crystal, space group, system, method, remark, result
cesium bismuth oxide CsBiO3, "Pm-3m, No. 221", -2.4% uniaxial strain along [001], GGA-PBE, doubtful, D(E) averaged from about 0.2 eV below to about 0.2 eV above E_F 0.562 states/eV per atom
CdZn5S5Se, "P3m1, No. 156", -, GGA-PBE, -, elastic constant C13 38.21 GPa; elastic constant C33 123.5 GPa; elastic constant C44 23.95 GPa; Poisson's ratio ν_H in the Hill approximation 0.308; polycrystalline longitudinal sound velocity 4.838 km/s; polycrystalline transverse sound velocity 2.548 km/s
Na2MgGeO4, "Pmm2, No. 25", -, GGA-PBEsol, without LO-TO splitting, top zone-centre optical mode 621 1/cm
Si2GeO6, C222, +2% biaxial strain in the (001) plane, HSE06@PBE, -, computed direct band gap 6.417 eV